AgNb5 in Cmmm by DFT-LDA => density of states within about 0.2 eV of the Fermi energy 0.986 states/eV per atom
cadmium monoxide in P63/mmc by v2-sregTM => density of states within about 0.2 eV of the Fermi energy 0.151 states/eV per atom, ⟨vF⟩ 1.651 10⁵ m/s
Nb3Sb in Pm-3n, +1.2% biaxial strain in the (110) plane by r2SCAN+SOC => density of states within about 0.2 eV of the Fermi energy 0.532 states/eV per atom, E(ε) − E(0) 4.665 meV per atom, avg. in-plane stress (+ = tension) 3.348 GPa
HfSe4Sn in Cmmm by r2SCAN meta-GGA => density of states within about 0.2 eV of the Fermi energy 0.138 states/eV per atom
tetragonal YC2 in I4/mmm, +1% uniaxial strain along [110] by HSE06 hybrid DFT => density of states within about 0.2 eV of the Fermi energy 0.224 states/eV per atom, ⟨vF⟩ 10.51 10⁵ m/s, E(ε) − E(0) 0.840 meV per atom, longitudinal stress in uniaxial tension (+) or compression (−) 1.950 GPa
CoNi2Zn3Zr3 in P-62m by DFT (PBEsol) => density of states within about 0.2 eV of the Fermi energy 0.844 states/eV per atom, spin polarization near the Fermi level -4.58 %, GH 43.19 GPa, Hill Young's modulus EH 118.1 GPa, stiffness matrix element C11 200.6 GPa, stiffness matrix element C12 118.8 GPa
Al6IrLa in P4/mmm by SG4 => density of states within about 0.2 eV of the Fermi energy 0.357 states/eV per atom
AgBaZr in P4/nmm by r2SCAN+SOC => density of states within about 0.2 eV of the Fermi energy 1.359 states/eV per atom
AgCd in P4/mmm by HSE06 hybrid DFT => density of states within about 0.2 eV of the Fermi energy 0.229 states/eV per atom, ⟨vF⟩ 16.98 10⁵ m/s
Cu2Ni in P-62m by HSE06 hybrid DFT => density of states within about 0.2 eV of the Fermi energy 0.314 states/eV per atom
Pd4W in I4/mmm by DFT (PBEsol) (remark: doubtful) => density of states within about 0.2 eV of the Fermi energy 1.018 states/eV per atom
InMg2Rh4Zr in P4/mmm by WC (remark: doubtful: the average over energy may be far from the value at the Fermi level itself, and can even change the other way) => density of states within about 0.2 eV of the Fermi energy 0.230 states/eV per atom